DFT results

formula; symmetry; method; result
CaCoNi2Ga4; R-3m; GGA-PBEsol; "C33 111.7 GPa; C44 41.37 GPa; ν_H 0.301; polycrystalline longitudinal elastic wave velocity v_l 4.668 km s⁻¹; transverse acoustic velocity v_T in polycrystalline form 2.490 km s⁻¹; Debye temperature (elastic) 333.3 K"
CFeLa2Zn; P4/mmm; GGA-PBEsol; "C33 295.1 GPa; C44 28.02 GPa; ν_H 0.298"
Au6Ca2Sb; P-3m1; GGA-PBEsol; "C33 123.3 GPa; C44 31.01 GPa; ν_H 0.420; polycrystalline longitudinal elastic wave velocity v_l 3.061 km s⁻¹; transverse acoustic velocity v_T in polycrystalline form 1.134 km s⁻¹; Debye temperature (elastic) 138.5 K"
Ga4NiTi5; P4/mmm; GGA-PBEsol; "C33 203.2 GPa; C44 106.8 GPa; ν_H 0.280; polycrystalline longitudinal elastic wave velocity v_l 5.930 km s⁻¹; transverse acoustic velocity v_T in polycrystalline form 3.280 km s⁻¹; Debye temperature (elastic) 444.7 K"
PtNi3Cu2Al4; P3m1; GGA-PBEsol; "C33 297.6 GPa; C44 40.12 GPa; ν_H 0.356; polycrystalline longitudinal elastic wave velocity v_l 5.375 km s⁻¹; transverse acoustic velocity v_T in polycrystalline form 2.540 km s⁻¹; Debye temperature (elastic) 356.4 K"
Ga4LaRhSi2; P4/mmm; HSE06 hybrid DFT; "C33 151.2 GPa; C44 54.22 GPa; ν_H 0.327; polycrystalline longitudinal elastic wave velocity v_l 4.840 km s⁻¹; transverse acoustic velocity v_T in polycrystalline form 2.455 km s⁻¹; Debye temperature (elastic) 311.0 K"
HfWO4; I41md; GGA-PBEsol; "C33 372.4 GPa; C44 90.23 GPa; ν_H 0.341; polycrystalline longitudinal elastic wave velocity v_l 6.109 km s⁻¹; transverse acoustic velocity v_T in polycrystalline form 2.998 km s⁻¹; Debye temperature (elastic) 440.7 K"
MoO6Y3; R-3; Hartree-Fock; "C33 219.9 GPa; C44 73.39 GPa; maximum site-projected spin moment 2.228 μ_B; ν_H 0.300"